First-principles data

HfO2 (Pca21), N on O's site next to Sr on Hf's site, charge 0, spin 1/2, on the O site with 3 Hf at a mean 2.10 Å, about C1 symmetry, nucleus: O with 1 N at 1.38 Å and 4 Hf at 2.25 to 2.66 Å, 1.38 Å from the atom with the most spin / DD-PBE0 on HSE06 geometries (remark: the electron may be partly the host's own) / isotropic hyperfine parameter a for ¹⁷O -13.1 MHz / ¹⁷O anisotropic hfi parameter (A∥ − a)/2 -26.7 MHz / electric quadrupole interaction constant eQV_zz/h of O-17 -11.7 MHz / Voronoi atomic spin population ρ 0.146 electrons
α-Al2O3, Zn-vacancy pair (Zn(Al)–V(Al)), charge -1, spin 3/2, about C1 symmetry, nucleus: O with 3 Al at 1.87 to 1.93 Å, 3.26 Å from the atom with the most spin / HSE06 (remark: the ground state is unsure) / isotropic hyperfine parameter a for ¹⁷O -16.4 MHz / ¹⁷O anisotropic hfi parameter (A∥ − a)/2 -40.6 MHz / electric quadrupole interaction constant eQV_zz/h of O-17 -13.1 MHz / asymmetry of the EFG tensor 0.20 / Voronoi atomic spin population ρ 0.781 electrons / s-orbital spin population in the atom's PAW sphere 0.012 electrons
ordered Hf0.5Zr0.5O2 (Pc), La-Si pair (La(Zr)–Si(Hf)), polar orthorhombic phase, Hf and Zr in alternate (001) planes, charge 0, spin 1/2, about C1 symmetry, nucleus: O with 1 Hf at 1.99 Å, 1 Zr at 2.05 Å and 1 O at 2.19 Å, with the most spin / r2SCAN on HSE06 geometries (remark: a lower, rearranged state exists; in a test radical the isotropic part was over 25% off the all-electron value) / isotropic hyperfine parameter a for ¹⁷O -75.3 MHz / ¹⁷O anisotropic hfi parameter (A∥ − a)/2 -89.8 MHz
bixbyite Y2O3, Cu substituting for Y (Cu(Y)), charge 0, spin 1, on the Y site with 6 O at a mean 2.28 Å, about S6 symmetry, nucleus: O with 1 Cu at 2.13 Å and 3 Y at 2.28 to 2.32 Å, 2.13 Å from the atom with the most spin, mean of 6 alike / HSE06 / isotropic hyperfine parameter a for ¹⁷O -22.2 MHz / ¹⁷O anisotropic hfi parameter (A∥ − a)/2 -13.7 MHz / electric quadrupole interaction constant eQV_zz/h of O-17 -4.85 MHz / asymmetry of the EFG tensor 0.12 / Voronoi atomic spin population ρ 0.164 electrons / s-orbital spin population in the atom's PAW sphere 0.006 electrons
β-Ga2O3 (C2/m), Ca on Ga's site next to a vacancy of O, charge +2, spin 1/2, on the Ga site with 4 O at a mean 1.84 Å and the O site with 3 Ga at a mean 1.91 Å, about C1 symmetry, nucleus: O with 3 Ga at 1.85 to 1.99 Å, 2.58 Å from the atom with the most spin / HSE06 / isotropic hyperfine parameter a for ¹⁷O -26.0 MHz / ¹⁷O anisotropic hfi parameter (A∥ − a)/2 -20.0 MHz / electric quadrupole interaction constant eQV_zz/h of O-17 3.62 MHz / asymmetry of the EFG tensor 0.10 / Voronoi atomic spin population ρ 0.114 electrons / s-orbital spin population in the atom's PAW sphere 0.004 electrons
m-ZrO2, Co substituting for Zr (Co(Zr)), charge 0, spin 5/2, about C1 symmetry, nucleus: O with 2 Zr at 2.02 to 2.03 Å and 1 Co at 2.06 Å, 2.06 Å from the atom with the most spin / HSE06 / isotropic hyperfine parameter a for ¹⁷O -10.8 MHz / ¹⁷O anisotropic hfi parameter (A∥ − a)/2 -4.15 MHz / electric quadrupole interaction constant eQV_zz/h of O-17 -1.58 MHz / asymmetry of the EFG tensor 0.50 / Voronoi atomic spin population ρ 0.121 electrons / s-orbital spin population in the atom's PAW sphere 0.007 electrons
alpha-quartz SiO2 (P3221), Mg-K pair (Mg(Si)–K(i)), charge 0, spin 1/2, about C1 symmetry, nucleus: O with 1 Si at 1.63 Å and 1 Mg at 1.88 Å, with the most spin / PBEsol on HSE06 geometries (remark: HSE06, which gave the structure, may spread the hole too far) / isotropic hyperfine parameter a for ¹⁷O -28.0 MHz / ¹⁷O anisotropic hfi parameter (A∥ − a)/2 -76.4 MHz / electric quadrupole interaction constant eQV_zz/h of O-17 -7.05 MHz / Voronoi atomic spin population ρ 0.496 electrons
alpha-quartz GeO2 (P3121), Y substituting for Ge (Y(Ge)), charge +2, spin 3/2, about C1 symmetry, nucleus: O with 1 Ge at 1.83 Å and 1 Y at 2.27 Å, 2.92 Å from the atom with the most spin / HSE06 (remark: a lower, rearranged state exists; a state with opposed spins is lower; the ground state is unsure) / isotropic hyperfine parameter a for ¹⁷O -14.5 MHz / ¹⁷O anisotropic hfi parameter (A∥ − a)/2 -43.4 MHz / electric quadrupole interaction constant eQV_zz/h of O-17 -14.2 MHz / asymmetry of the EFG tensor 0.55 / Voronoi atomic spin population ρ 0.882 electrons / s-orbital spin population in the atom's PAW sphere 0.012 electrons